Simulation summary

Calculations on monoclinic CuTi2O2(PO4)2 [P2_1/c, no. 14] with r2SCAN+U yield a formation energy of -2.63 eV atom⁻¹. Calculations on triclinic C14H14BrN [P-1, no. 2] with r2SCAN+rVV10 yield an unsigned quadrupole coupling constant (QCC) of Br of 545 MHz and a highest nuclear quadrupole resonance frequency of bromine of 273 MHz.